r²SCAN run on VPt8, (110)-cut slab, around 12 angstroms thick, outermost platinum swapped out for gold finished: density of states within about 0.2 eV of the Fermi energy = 0.710 states/eV per atom
HSE06 run on (100) CaScTiPt2 surface [I-4m2], 8.7 Å thick layer finished: density of states within about 0.2 eV of the Fermi energy = 0.757 states/eV per atom
r²SCAN run on (001) MgCu4P2 surface [P4_2/mnm], 9.3 Å thick layer finished: density of states within about 0.2 eV of the Fermi energy = 0.155 states/eV per atom
mBEEF run on Ca2Pd2Cu [Immm], (100) surface, 8.5 Å film finished: density of states within about 0.2 eV of the Fermi energy = 0.288 states/eV per atom
HSE06 run on (001) ZrB12 surface [Fm-3m], 7.4 Å thick layer finished: density of states within about 0.2 eV of the Fermi energy = 0.176 states/eV per atom
HISS run on Au5Zn4Al [P4/mmm], (110) surface, 8.9 Å film finished: density of states within about 0.2 eV of the Fermi energy = 0.217 states/eV per atom
HSE06 run on (11-20) TaMoN2 surface [P-3m1], 8.6 Å thick layer finished: density of states within about 0.2 eV of the Fermi energy = 0.298 states/eV per atom
vdW-DF2 run on TiAuCuIn [F-43m] finished: density of states within about 0.2 eV of the Fermi energy = 0.583 states/eV per atom, mean Fermi speed = 3.571 10⁵ m/s
PBEsol run on InAu2SbBi2, (11-20) film, about 9 Å thick (on the ordered crystal's own axes), with Al for the outermost In finished: density of states within about 0.2 eV of the Fermi energy = 0.458 states/eV per atom
WC run on MgPd2Sb [Fm-3m], (110) surface, 4.6 Å film finished: density of states within about 0.2 eV of the Fermi energy = 0.440 states/eV per atom
PBEsol run on (001) BaSr2Pd surface [Cmcm], 15.5 Å thick layer finished: density of states within about 0.2 eV of the Fermi energy = 0.721 states/eV per atom
HSE06 run on Ba3Al2Sn2, (100)-cut slab, film thickness ~11 Å finished: density of states within about 0.2 eV of the Fermi energy = 0.675 states/eV per atom
HSE06 run on (001) ZrBi surface [P4/nmm], 18.8 Å thick layer finished: density of states within about 0.2 eV of the Fermi energy = 0.460 states/eV per atom
r²SCAN run on FePt8 [I4/mmm], (110) surface, 11.7 Å film finished: density of states within about 0.2 eV of the Fermi energy = 0.926 states/eV per atom, spin polarisation near the Fermi level = -2.00 %, maximum local spin moment = 3.590 μ_B
WC run on (0001) Zr3NO surface [R-3], 20.8 Å thick layer finished: density of states within about 0.2 eV of the Fermi energy = 0.557 states/eV per atom
HSE12s run on (001) Zr2O surface [P4_2/mnm], 9.8 Å thick layer finished: density of states within about 0.2 eV of the Fermi energy = 0.573 states/eV per atom
HSE06 run on (110) ZrCo2Al surface [Fm-3m], 10.6 Å thick layer (remark: doubtful) finished: density of states within about 0.2 eV of the Fermi energy = 0.293 states/eV per atom
TASK run on (110) Mo2RhNi surface [Pmmm], 6.6 Å thick layer finished: density of states within about 0.2 eV of the Fermi energy = 1.028 states/eV per atom
PBEsol run on (10-10) 211 MAX phase Ta2AlC surface, 5.3 Å thick layer (remark: doubtful) finished: density of states within about 0.2 eV of the Fermi energy = 0.447 states/eV per atom
r²SCAN+rVV10+SOC run on Ti2WMoC4 [R3m] finished: density of states within about 0.2 eV of the Fermi energy = 0.337 states/eV per atom
LDA run on (110) Y4AgZn surface [P4/mmm], 7.5 Å thick layer finished: density of states within about 0.2 eV of the Fermi energy = 1.325 states/eV per atom
r²SCAN run on (001) ScPdSi surface [Pnma], 7.5 Å thick layer finished: density of states within about 0.2 eV of the Fermi energy = 0.781 states/eV per atom
MS1 run on (001) orthorhombic YPdAl surface, 3.8 Å thick layer finished: density of states within about 0.2 eV of the Fermi energy = 0.773 states/eV per atom
PBEsol run on (100) MnFe2Pt8 surface [C2/m], 13.3 Å thick layer finished: density of states within about 0.2 eV of the Fermi energy = 1.032 states/eV per atom, spin polarisation near the Fermi level = -9.70 %, maximum local spin moment = 3.650 μ_B
r²SCAN+D3(BJ) run on (110) Mg3ZnAl surface [C2/m], 16.7 Å thick layer finished: density of states within about 0.2 eV of the Fermi energy = 0.382 states/eV per atom
GAM run on (110) ZrTi2Ru3 surface [P4/mmm], 4.4 Å thick layer finished: density of states within about 0.2 eV of the Fermi energy = 0.897 states/eV per atom
HSE06 run on (110) Heusler ZrNi2Sn surface, 11.0 Å thick layer finished: density of states within about 0.2 eV of the Fermi energy = 0.427 states/eV per atom
PBEsol run on HfZrAg2 [P4mm], (110) surface, 9.7 Å film finished: density of states within about 0.2 eV of the Fermi energy = 0.740 states/eV per atom
BEEF-vdW run on (100) YFeSi surface [P4/nmm], 12.0 Å thick layer finished: density of states within about 0.2 eV of the Fermi energy = 0.871 states/eV per atom, spin polarisation near the Fermi level = -33.27 %, maximum local spin moment = 1.530 μ_B
r²SCAN+rVV10 run on (110) PdNiSb surface [F-43m], 4.1 Å thick layer finished: density of states within about 0.2 eV of the Fermi energy = 0.661 states/eV per atom
r²SCAN run on (11-20) MgSc4PdCu2 surface [R-3m], 9.3 Å thick layer finished: density of states within about 0.2 eV of the Fermi energy = 0.860 states/eV per atom
SOGGA run on (100) SrV3O8 surface [C2/m], 12.9 Å thick layer finished: density of states within about 0.2 eV of the Fermi energy = 0.345 states/eV per atom, spin polarisation near the Fermi level = 73.72 %, maximum local spin moment = 0.811 μ_B